Simulation summary

monoclinic HfO2 (P21/c), F on O's site, on the O site with 3 Hf neighbours at a mean 2.08 Å, net spin 1 μB at charge 0 and 0 μB at charge -1 by HISS (remark: a lower electronic state was found; such values missed their lab check) -> vertical photoionization energy for electron emission from charge state -1 1.04 eV
monoclinic zirconium(IV) oxide (P21/c, #14), S on the O site, at the O site with 3 Zr neighbors (average distance 2.09 Å), spin moment 1 μB in the +5 charge state and 0 μB in the +4 charge state, with the +4 charge state in a metastable structure by DFT-r2SCAN (remark: it has rearranged away from the named sites; one charge is never the lowest (negative U); an unsure charge correction; one charge would lose its carrier to a band; the host also self-traps holes; such energies were too low in their lab check) -> optical ionization energy (vertical) for hole detrapping from charge +5 1.01 eV
alpha-quartz SiO2 (P3221), Ir on Si's site, net spin 1 μB at charge -2 and 2 μB at charge -3, in a metastable form at charge -2 by DFT-r2SCAN (remark: the spin is unsure; a lower electronic state was found; an unsure charge correction; such energies were too low in their lab check) -> vertical photoionization energy for electron emission from charge state -3 2.00 eV, vertical transition energy for radiative hole capture, initial charge state -3 4.61 eV
β-gallium sesquioxide (C2/m, #12), Mg on the Ga site, at the Ga site with 6 O neighbors (average distance 2.00 Å), spin moment 2 μB in the +1 charge state and 1 μB in the 0 charge state, with the 0 charge state in a metastable structure by HISS (remark: the host also self-traps holes; such values missed their lab check) -> optical ionization energy (vertical) for hole detrapping from charge +1 2.30 eV
indium gallium zinc oxide (P2/m, #10), zinc–oxygen divacancy, cation-ordered structure, O site coordinated by 2 Ga + 2 Zn, average distance 1.99 Å, total magnetic moment 0 μB for q = +2 and 1 μB for q = +1, metastable configuration for q = +1 by DD-r²SCAN (remark: one charge is never the lowest (negative U); such values missed their lab check) -> vertical photoionization energy for electron emission from charge state +1 2.06 eV, vertical transition energy for radiative hole capture, initial charge state +1 2.03 eV
wurtzite gallium mononitride (P63mc, #186), N-on-Ga antisite defect, total magnetic moment 1 μB for q = -1 and 2 μB for q = -2 by HISS (remark: the spin is unsure; such values missed their lab check) -> vertical photoionization energy for electron emission from charge state -2 2.16 eV, vertical transition energy for radiative hole capture, initial charge state -2 1.89 eV, optical ionization energy (vertical) for hole detrapping from charge -1 4.04 eV
diamond cubic elemental silicon (Fd-3m, #227), H interstitial defect paired with a C interstitial defect, total magnetic moment 1 μB for q = 0 and 0 μB for q = -1 by DFT-HSE06 (remark: such energies were too low in their lab check) -> vertical photoionization energy for electron emission from charge state -1 0.30 eV, vertical transition energy for radiative hole capture, initial charge state -1 0.84 eV
beta-trisilicon tetranitride, H interstitial defect paired with C on the Si site, total magnetic moment 0 μB for q = -1 and 1 μB for q = -2 by DFT-HSE06 (remark: it has rearranged away from the named sites; one charge is never the lowest (negative U); such energies were too low in their lab check) -> vertical photoionization energy for electron emission from charge state -2 2.96 eV, vertical transition energy for radiative hole capture, initial charge state -2 2.80 eV
sapphire (aluminum(III) oxide), Co interstitial defect, total magnetic moment 0 μB for q = -1 and 1 μB for q = -2 by DD-r²SCAN (remark: a lower electronic state was found; such values missed their lab check) -> vertical photoionization energy for electron emission from charge state -2 4.82 eV, vertical transition energy for radiative hole capture, initial charge state -2 5.33 eV
hafnium zirconate (Pc, #7), Ga on the Hf site, total magnetic moment 1 μB for q = 0 and 0 μB for q = -1 by DFT-r2SCAN (remark: the same atoms are lower as another defect; the host also self-traps holes; such energies were too low in their lab check) -> optical ionization energy (vertical) for hole detrapping from charge 0 1.35 eV
4H-carborundum, C vacancy, k configuration on the C sublattice, M(q = -1) = 1 μ_B, M(q = -2) = 0 μ_B by DD-r²SCAN (remark: one charge is never the lowest (negative U); this level is far from its measurements; such values missed their lab check) -> vertical photoionization energy for electron emission from charge state -2 1.23 eV, vertical transition energy for radiative hole capture, initial charge state -2 2.27 eV